Computed values

When RuYPO in #129 is calculated with HSE, the theoretical band gap is 0.00 eV. We ran GGA-PBEsol on InSc5N6 in #123 (ε_biax = -1% in the (001) plane) (remark: doubtful: the gap is so narrow that the bands may be crossed or inverted) and found that its theoretical band gap is 0.04 eV. We ran HSE on BeTe in F-43m (+1.2% uniaxial strain along [110]) and found that its theoretical band gap is 2.58 eV. Experiment gives unstrained BeTe (F-43m) a band gap of 2.8 eV. When NbTaPb2O7 in #38 is calculated with r²SCAN, the theoretical band gap is 2.57 eV. We ran GGA-PBEsol on RhCaSe3 in #63 (ε_biax = -1% in the (001) plane) and found that its theoretical band gap is 0.00 eV. We ran HSE on Ge2SiC in #166 and found that its theoretical band gap is 0.00 eV. When Pd3Rh2 in #166 is calculated with GGA-PBEsol, the theoretical band gap is 0.00 eV. When Sn3GaNb2 in #43 (at the lattice parameters of Nb2Sn3Pb) is calculated with r²SCAN, the theoretical band gap is 0.00 eV. When GaInMo2O8 in #44 is calculated with MS-B86bl, the theoretical band gap is 0.00 eV. We ran r2SCAN+D3(BJ) on Pd5Ag3 in #12 (C2/m ordering, 54% unlike pairs) and found that its theoretical band gap is 0.00 eV. We ran DFT-LDA on nickel dioxide (NiO2) in #225 and found that its theoretical band gap is 0.00 eV. When Zr3HfSe12 in #8 (+1.5% axial strain in the [010] direction) is calculated with r2SCANh, the theoretical band gap is 1.32 eV. We ran HSEsol on YInMn2O7 in Imma and found that its theoretical band gap is 2.73 eV. When Sc6SnTe10 in #166 (under biaxial strain of +3% in the (0001) plane, other dimensions fixed) is calculated with r2SCAN+D3(BJ), the theoretical band gap is 0.52 eV. We ran HSE on Zn4Be3Se3Te4 in R3m and found that its theoretical band gap is 1.87 eV. We ran r2SCAN50 on In8P3Sb5 in #8 (Cm ordering, 54% unlike pairs) and found that its theoretical band gap is 2.38 eV. When CdAu2SiS4 in #31 is calculated with HSE, the theoretical band gap is 2.36 eV. We ran DD-PBE0 on ScAgHfS4 in Imma and found that its theoretical band gap is 1.34 eV. When Ni9TiZrY in #160 is calculated with HISS, the theoretical band gap is 0.00 eV. We ran GGA-PBEsol on SnPt4Sr in #216 and found that its theoretical band gap is 0.00 eV. When AlIn3P2Sb2 in #8 is calculated with HSE, the theoretical band gap is 0.78 eV. When InAlCr2Se6 in #8 (ISPIN = 1) is calculated with HSE, the theoretical band gap is 0.00 eV. When Ga3PBiSb in #156 is calculated with r²SCAN, the theoretical band gap is 0.00 eV. We ran HSE on PbCs2Te2 in #72 and found that its theoretical band gap is 2.10 eV.